DFT results

HSE06 on r2SCAN geometries predicts that an O atom (bonded to 3 In; 3.33 Å from the defect) at interstitial H (charge -1; as a hydroxyl; nearest metals Ga at 2.4 Å, Ga at 2.5 Å, Ga at 2.5 Å, In at 2.9 Å and Ga at 3.2 Å) in amorphous indium-gallium oxide (1:2 In:Ga) (remark: such values missed their lab check; a learned potential made the glass; metals trap two of the electrons, and in HSE06 such forms are almost never as stable as charge +1) has a C_Q(¹⁷O) of 6.17 MHz. PBEsol on HSE06 geometries predicts that Zn on Al's site (charge -1; 0.2 Å into the amorphous InGaZn4O7 from the interface; nearest its centre are Zn at 0.0 Å, O at 1.9 Å and O at 1.9 Å) in a stack of all-amorphous Al$_2$O$_3$-on-InGaZn$_4$O$_7$ stack (remark: atoms' shifts narrowly missed their lab check; one small model of the interface) has a defect-induced Ga 2p core-level binding-energy shift without final-state effects, for an individual atom 3.4 Å from the defect centre of -0.20 eV, a defect-induced O 1s core-level binding-energy shift without final-state effects, for an individual atom 3.4 Å from the defect centre of -0.14 eV, a defect-induced Zn 2p core-level binding-energy shift without final-state effects, for an individual atom 3.4 Å from the defect centre of -0.25 eV and a defect-induced O 1s core-level binding-energy shift without final-state effects, for an individual atom 3.5 Å from the defect centre of -0.19 eV. PW6B95-D3(BJ)//ωB97X-D3(BJ) predicts that the reactant complex of the gas-phase protolysis Co(acac)2 + CH3OH → Co(CH3O)(acac) + Hacac (quartet; Hacac: acetylacetone (enol), acac: acetylacetonate) (remark: not checked against measurements) has a H − H(separated reactants) at 298 K of -29.2 kJ/mol. PBE0-D3(BJ)/SMD//B3LYP-D4 gives Hf-O bond breaking by HF$_2$⁻(aq) in HfO$_2$ modeled as a Hf(OH)$_3$-OHf(OH)$_3$ cluster (4 further explicit waters, etchant at 1 mol/L, a path on which the metal first binds the new group) (remark: this method missed its lab check; includes the metal's uptake of water; the metal may hold too few waters; forms with a further bridge, which can be much lower, were left out) a ΔG(separated reactants → product complex) at 25 °C of -138.7 kJ/mol. r2SCAN meta-GGA predicts that a Ga atom (bonded to 4 O; to 5 O without the defect; 2.47 Å from the defect) at interstitial H (charge -1; as H on metal; nearest metals In at 1.8 Å, Ga at 2.5 Å, Ga at 2.8 Å, Ga at 2.9 Å and Ga at 3.0 Å) in amorphous In-Ga oxide (In:Ga = 2:1) (remark: such values missed their lab check; a learned potential made the glass; usually not the lowest form at this charge; includes a lasting rearrangement of the glass) has a ⁷¹Ga C_Q of -16.5 MHz and an asymmetry parameter η of the electric field gradient tensor of 0.29. TASK predicts that interstitial H near the interface of SiO2 on 4H-SiC(1-100) (5.6 Å into the amorphous SiO2 from interface 2, bonded to 1 O at charge +1, bonded to 1 O at charge -1) (remark: one site in one model; a metastable level in HSE06; the H stays a proton, with its electrons on the stack's own atoms; the same calculation in HSE06 missed its lab check) has a (+1/0) charge transition level above the VBM of 4H-SiC of 2.14 eV. PBE0-D3(BJ)//ωB97X-D3(BJ) gives the gas-phase dissociative ionization e⁻ + Zr(NMe2)3(SMe) → Zr(NMe2)2(SMe) + NMe2⁺ (rearranged) + 2 e⁻ (remark: not checked against measurements) a thermodynamic energy threshold E$_{thr}$ at 0 K of 9.61 eV. BEEF-vdW on rev-vdW-DF2 geometries gives an ordered monolayer of the phosphonic acid C12H27O3P (R-PO(OH)2 → RPO3* + H2, R = dodecyl) on clean Ag(111) (remark: this kind of calculation missed its lab check) an optimal packing density among 3.47, 3.97 and 4.63 (lowest energy per molecule) of 3.47 molecules/nm². B3LYP-D4/C-PCM gives the third intermediate in the aqueous cleavage of the Ge-O bond of GeF3-OSi(OH)3 (a cluster model of a silicate of Ge) by HF (3 further explicit waters, etchant at 1 mol/L, associative path; at this point: adduct) a germanium–oxygen separation along the bond to the leaving group of 1.969 angstrom. one-shot HSE06 on r2SCAN+rVV10 orbitals and geometries predicts that a vacuum-separated Hf$_{0.5}$Zr$_{0.5}$O$_2$ (-111) slab containing 3 cation layers and constructed from the monoclinic structure (space group P21/c) (Hf and Zr in alternate planes, with 4 × (O replaced by 2 F) on each face per 44 Å² cell) (remark: not checked against measurements; the k-mesh can miss a band edge) has an electron affinity from the bulk band edge for the surface with the higher vacuum level of 4.87 eV and a bulk-based EA of the surface with the lower E$_{vac}$ of 4.83 eV. r2SCAN ΔSCF predicts that a Ga atom (neighbours O at 1.83, 1.86 and 1.87 Å; H at 1.55 Å; nearest metal Ga at 3.04 Å; 1.55 Å from the defect) at an O vacancy with one H 2.9 Å away (charge -1; as H on metal; the missing O was bonded to 3 Ga; the metals nearest to the vacant site are Ga at 1.3 Å, Ga at 1.6 Å, Ga at 2.6 Å, Ga at 3.5 Å and Ga at 3.5 Å) in amorphous Ga2O3 (remark: not checked against measurements; a learned potential made the glass; metals trap two of the electrons; without the cell's charged background, about 0.2 eV higher per unit of positive charge) has a Ga 2p core-level shift (CLS) from the mean Ga binding energy in the pristine film of -0.05 eV. r2SCAN meta-GGA predicts that a pair made of a Si antisite on the Hf site and a Si antisite on the Hf site (SiHf–SiHf) in hafnium orthosilicate (I4$_1$/amd) (charge +2, C1 symmetry, local vibrational mode: the 4th highest of 4 found about its light atoms, in a phonon gap) (remark: its lab check passed, but had no case like this; further local modes may be missing; may lie within the host's longitudinal optical band) has a harmonic vibrational frequency of 708 cm-1 and an ω$_{harm}$ (both defect Si atoms as ³⁰Si instead of ²⁸Si) of 703 cm-1. ωB97M-V//ωB97X-D3(BJ) gives the reactant complex (RC) for the abstraction CrO$_2$Cl$_2$(g) + CH$_3$(g) → CrO$_2$Cl(g) + CH$_3$Cl(g) (doublet) (remark: not checked against measurements) a H − H(separated reactants) at 298 K of 1.8 kJ/mol. ωB97M-V/SMD//B3LYP-D4 gives the aqueous cleavage of the Zr-O bond of Zr(OH)3-OZr(OH)3 (a cluster model of ZrO2) by F⁻ (no further explicit waters, etchant at 1 mol/L, a path on which the metal first binds the new group) (remark: this method missed its lab check; the metal has fewer neighbors than in many solids, so may react far more easily than its film; the metal may hold too few waters; with so few waters the barrier may be far off; ωB97M-V's barriers on metals are below measured ones; forms with a further bridge, which can be much lower, were left out) an electronic part (gas phase) of the Gibbs activation barrier at 25 °C of 84.5 kJ/mol, a continuum solvation contribution to ΔG‡ at 25 °C of 0.2 kJ/mol, a ΔZPE‡ at 25 °C of 5.4 kJ/mol, a thermal enthalpy contribution to ΔG‡ at 25 °C of -6.2 kJ/mol and an entropic barrier −TΔS‡ at 25 °C of 12.4 kJ/mol. RPBE//rev-vdW-DF2 predicts that the reaction Ru(tmm)(CO)3* → Ru(CO)3* + tmm* on Ru(10-15) precovered with 8.9 NH per nm² (1.69 nm² cell, tmm: trimethylenemethane) (remark: no saddle, as the path falls straight to the products; the reactant is unbound in this method, so this means little) has an energy of the highest point on the proposed path relative to the adsorbed reactant of 0.10 eV. RPBE predicts that a coherently strained Ag film on bare cubic TaN(100) (remark: the same calculation in r2SCAN+rVV10 missed its lab check on wetting; depends on the slab's thickness, as the crystal is unstable; a layer relaxed to another structure in this method; includes a change of the substrate itself; a soft, vacancy-free slab, unlike the real crystal) has an incremental formation energy per atom of layer 2 vs. unstrained bulk metal of 0.01 eV. HSE06 on r2SCAN geometries gives an O atom (of a hydroxyl; neighbours Zn at 1.94 Å (which has 4 O), Zn at 2.08 Å (4 O), Zn at 2.20 Å (4 O); H at 0.968 Å; 0.97 Å from the defect) at interstitial H (charge +1; as a hydroxyl; nearest metals Zn at 2.3 Å, Zn at 2.4 Å, Zn at 2.4 Å, Zn at 2.6 Å and Ga at 3.6 Å) in amorphous gallium-zinc oxide (1:1 Ga:Zn) (remark: such values missed their lab check; a learned potential made the glass) a C_Q(¹⁷O) of -6.03 MHz and an asymmetry parameter η of the electric field gradient tensor of 0.56. RPBE//r2SCAN+rVV10 gives the etch step I(g) → I (on its neighbour Ge), with the surface's Ge-Ge (the named bond) parted, which frees GeI3 (the first reaction of I• near the Ge-Ge back bond of (*Ge)GeI3) on H-terminated Ge(111) with one H per top-layer Ge atom (1.25 nm² cell) (remark: r2SCAN+rVV10 missed its lab check on barriers; a barrierless path may exist; a lower path may exist; another bond may react more easily; semilocal DFT tends to lower or remove radicals' barriers; without the halogen atom's spin-orbit coupling) an apparent activation barrier relative to the separated reactants of 0.44 eV. RPBE on r2SCAN+rVV10 geometries gives Zr adatom on free-standing 1H-MoSe$_2$ monolayer with a Mo monovacancy (remark: not checked against measurements; leaving the opening costs more) a through-sheet diffusion barrier from the deepest site of 6.10 eV. DD-RSH-CAM gives Cr substituting for Ga (CrGa) in luzonite AlGa$_3$As$_4$ (P-43m) (an ordered alloy) (remark: less sure for a partly filled d or f shell; a charge may not be stable; this method missed its lab check) an ε(+/0) − E$_v$ of 0.00 eV and a donor ionization energy (+/0) of 1.89 eV. r2SCAN+rVV10 gives a free-standing (211) slab of antipolar orthorhombic (Pbca) ZrO$_2$ with 5 cation layers (indexed on a 10.1 × 5.3 × 5.1 Å cell, at -3% biaxial strain, bare) (remark: not checked against measurements) a mean d(M–O_2c) at the surface of 2.00 angstrom, a Bader partial charge averaged over surface oxygen atoms bridging 2 cations of -1.26 e, a mean d(M–O_3c) at the surface of 2.15 angstrom, a Bader partial charge averaged over surface oxygen atoms bridging 3 cations of -1.33 e, a mean d(M–O_4c) at the surface of 2.18 angstrom and a Bader partial charge averaged over surface oxygen atoms bridging 4 cations of -1.35 e. r2SCAN meta-GGA predicts that As on Si's site at the Frank partial of vacancy type in Si (Fd-3m) (Burgers vector 1/3⟨111⟩, line along ⟨110⟩, fault plane (111), core structure: 5/7 ring, with every atom fourfold, one defect per 15.4 Å of line) has a d$_{min}$(As–X) in bulk, X = any neighboring atom, charge state +1 of 2.42 angstrom and a Löwdin partial charge of As in the bulk for the +1 charge state of 0.04 e. BEEF-vdW + harmonic transition-state theory on rescaled rev-vdW-DF2 geometries and vibrations gives inward diffusion of Si at the N-terminated ε-TaN(10-11) surface (1.2 Si atoms/nm², from its most stable site on the surface to that 2.15 to 4.3 Å deep) (remark: not checked against measurements; the saddle leads to a state with a displaced host atom) a log₁₀[k(200 °C)/s⁻¹] of -75.7, a log₁₀[k(300 °C)/s⁻¹] of -60.3 and a log₁₀[k(400 °C)/s⁻¹] of -49.6. DFT (PBEsol) gives Be-substituted rocksalt CaO (8 Be_Ca per 16-f.u. cell) (one quasi-random cell, stress-free, space group P1) (remark: not checked against measurements; the rock-salt cell is probably only metastable; the rock-salt cell is partly reconstructed) a lowest zone-centre optical mode frequency (32-atom cell, LO–TO splitting neglected) of 80 cm-1 and a max. optical phonon freq. at Γ (32-atom cell, no NAC) of 1090 cm-1.